DFT results

At the r²SCAN level, a Sc atom occupying an Y lattice site in trigonal yttrium oxyfluoride (remark: this charge state isn't settled) shows a nearest-neighbour distance d_NN of Sc (neighbour: O), charge -3 of 2.04 Å and a distance of the Sc atom from the lattice site, charge -3 of 0.17 Å.